V2Te3 in R-3, -1% biaxial strain in the (0001) plane by DFT-LDA -> D(E) averaged from about 0.2 eV below to about 0.2 eV above EF 1.208 states/eV per atom, spin polarization around the Fermi energy 69.60 %, maximum local spin moment 1.823 μ_B